At the r2SCAN+rVV10 with HSE06 band edges level, interstitial H in Cd3BeTe4 in P-43m (in the growth that favours it most) shows a defect formation energy at mid-gap of 1.77 eV.